Computed values

crystal & space group & case & functional & surface energy γ [J m⁻²] \\
\hline
Mn2RuSn & I-4m2 & (001) surface, top layer half a layer of MnSn, then MnRu & r²SCAN & 1.76 \\
Al8O5(BO4)(BO3)3 & C2/m & (101) surface, top layer 2 O, then O, half a layer of Al2O2B4, Al and 2 O & r²SCAN & 1.09 \\
Ba4YSbO8 & Cmmm & (101) surface, top layer O, then Ba4YSbO6 & r²SCAN & 0.93 \\
Ba2Nd2Cu2Ti2O11 & P4/mmm & (101) surface, top layer half a layer of Nd, then CuO2 & r²SCAN & 1.19 \\